Simulation summary

[vdW-DF2] Sc8As4S3 in C2/m, W substituting for Sc (WSc) (next to 2 As and 3 S), 1 out of 16 (remark: doubtful: it includes the strain energy of another functional's geometry): substitution energy = 4.77 eV
[GGA-PBEsol] La6Co2Pd in P-31m: atomic volume = 30.2 Å^3/atom
[HSE] Cd2Zn3STe4 in Cm, neutral S vacancy, 40-atom cell, from the pure elements (remark: doubtful: it includes the strain energy of another functional's geometry): energy of formation = 2.48 eV
[HISS] TiCo(100) slab in Pnma, 10.4 Å slab: DOS within ~0.2 eV of EF = 0.445 states/eV per atom
[r²SCAN] Ti4NiZn(110) slab in P4/mmm, 6.3 Å slab: surface formation energy = 1.93 J m-2
[GGA-PBEsol] LuHOSe in P21/m: calculated electronic band gap = 2.03 eV
[HSE06+D3] Sn2PtS6 in C2/m, sheet, 2 layers: calculated smallest direct gap = 2.705 eV, direction-averaged hole mass mh (harmonic mean) = 0.536 m_0
[r²SCAN] pseudobrookite Sc2TiO5(001) slab, 15.0 Å slab: calculated smallest direct gap = 3.671 eV